Calculated properties

tetragonal ZnSnP<sub>2</sub>(100)/tetragonal AlInP<sub>2</sub>(001) [zincblende (100)] heterostructure, coincidence cell 3
functional: r²SCAN+rVV10
remark: not checked against measurements
valence offset (film less substrate): 0.33 eV
conduction offset (film less substrate): -0.18 eV

amorphous Sn<sub>0.9</sub>Ti<sub>0.1</sub>O<sub>2</sub>/Si stack
functional: DFT-r2SCAN
remark: a learned potential made the glass; this method failed its lab check
insulator density: 5.752 g/cm³
insulator's optical permittivity: 4.032

Ni(001) coating on TiO2-terminated BaTiO<sub>3</sub>(001)
functional: r²SCAN+rVV10
remark: this method failed a lab check: a work of adhesion's change between two substrates
work of separation: 2.09 J/m²
work of adhesion (at most twice the metal's surface energy): 2.09 J/m²
contact angle: 107 degrees

Fm-3m Co2MnAl(110) on Pnnm PtO2(100)
functional: r²SCAN+rVV10 with HSE06 band edges
remark: this method failed a lab check: a barrier's change between two metals on one substrate
electron barrier: 0.95 eV
hole barrier: 1.17 eV

Ni(001) coating on rutile-type TiO<sub>2</sub>(101)
functional: r²SCAN+rVV10
remark: this method failed a lab check: a work of adhesion's change between two substrates
work of separation: 1.81 J/m²
work of adhesion (at most twice the metal's surface energy): 1.81 J/m²
contact angle: 112 degrees
experiment: Ni on TiO2: work of adhesion 1.76 J/m² (liquid metal, sessile drop)

Pt2Ge on diamond(110)
functional: DFT-r2SCAN
interface energy: 3.97 J/m²

Mo<sub>3</sub>Zr/amorphous ZrO<sub>2</sub> interface
functional: r²SCAN with HSE06 band edges
remark: a learned potential made the glass; doubtful
hole barrier: 4.114 eV

orthorhombic La<sub>2</sub>TiO<sub>5</sub>(001)/cubic PbSe(110) heterostructure
functional: r²SCAN+rVV10 with HSE06 band edges
valence offset (film less substrate): -2.49 eV

R3m GeTe(11-20) on C2/m As2Te3(201)
functional: r²SCAN+rVV10 with HSE06 band edges
valence offset (film less substrate): 0.51 eV
conduction offset (film less substrate): 0.55 eV

WSi2 on Si(110), with segregated Pt
functional: r²SCAN with HSE06 band edges
remark: this method failed its lab check
electron barrier: 0.77 eV
hole barrier: 0.35 eV

a-SiO<sub>2</sub>/largely crystalline HfO<sub>2</sub> stack with a dipole layer of 75% Mo/25% Ta oxide
functional: DFT-r2SCAN
remark: a learned potential made the glass
threshold shift: -0.420 V
added thickness: 4.198 Å
energy per cation from its crystalline oxide: 0.000 eV

4H-SiC(000-1) with a TiAl<sub>2</sub> overlayer
functional: r²SCAN with HSE06 band edges
remark: this method failed its lab check
electron barrier: 1.78 eV
hole barrier: 1.36 eV

GaAs(001) with a HfC overlayer
functional: r²SCAN with HSE06 band edges
remark: this method failed a lab check: a barrier's change between two contacts on one III–V crystal; this method failed a lab check: a barrier's change between two nitrides or other such compounds on Si or Ge
electron barrier: 0.21 eV
hole barrier: 1.02 eV

bcc Ra(100)/tetragonal Ba<sub>4</sub>As<sub>2</sub>O(001) interface
functional: r²SCAN+rVV10
remark: this method failed a lab check: work of separation
work of separation: 0.71 J/m²

I41md NbP(001) on F-43m GaP(100)
functional: r²SCAN+rVV10 with HSE06 band edges
remark: this method failed a lab check: a barrier's change between two metals on one substrate
electron barrier: 1.64 eV
hole barrier: 0.57 eV

4H-SiC(0001) with a VIr<sub>3</sub> overlayer
functional: r²SCAN with HSE06 band edges
remark: this method failed its lab check
electron barrier: 1.54 eV
hole barrier: 1.59 eV

Nb(110) coating on LiF(110)
functional: r²SCAN+rVV10
remark: this method failed a lab check: a work of adhesion's change between two substrates
work of separation: 0.66 J/m²
work of adhesion (at most twice the metal's surface energy): 0.66 J/m²
contact angle: 137 degrees

largely disordered RuSc/amorphous Al<sub>2</sub>O<sub>3</sub> interface, with 4.5 O/nm² at the interface
functional: r²SCAN with HSE06 band edges
remark: a learned potential made the glass; doubtful
hole barrier: 5.012 eV

monolayer WSi2N4 on Au(111)
functional: r²SCAN+rVV10
unrelaxed work of separation: 0.490 J/m²
spacing: 3.181 Å
work function of the contact: 5.314 eV
change of vacuum level on adding the sheet: -1.007 eV

CuAu(101) coating on InTaO<sub>4</sub>(−111)
functional: r²SCAN+rVV10 with HSE06 band edges
electron barrier: 2.18 eV

Al(111) coating on HfSi(210)
functional: r²SCAN+rVV10
work of separation: 2.20 J/m²
work of adhesion (at most twice the metal's surface energy): 2.06 J/m²
contact angle: 0 degrees
spacing: 2.04 Å

hexagonal Nb<sub>4</sub>AlC<sub>3</sub>(0001)/hexagonal Hf<sub>5</sub>Si<sub>3</sub>(10-10) interface
functional: r²SCAN+rVV10
work of separation: 4.31 J/m²
shortest distance across: 2.64 Å
contact potential: 0.05 eV

AuAl2 on AlGaSb2(001)
functional: r²SCAN with HSE06 band edges
remark: this method failed a lab check: a barrier's change between two contacts on one III–V crystal; this method failed a lab check: a barrier's change between two nitrides or other such compounds on Si or Ge
electron barrier: 0.42 eV
hole barrier: 0.43 eV

Pnma Sr2Sn(100) on Cmc21 Si2N2O(110)
functional: r²SCAN+rVV10
work of separation: 2.33 J/m²
shortest distance across: 2.56 Å
interface dipole: -1.94 eV